orthorhombic Rh₃AsP (#24), +2.4% biaxial strain in the (100) plane by GGA-PBEsol -> cell volume per atom 14.7 Å³/atom
rhombohedral GaBP₂ (#160), +3% biaxial strain in the (0001) plane by GGA-PBEsol -> cell volume per atom 16.4 Å³/atom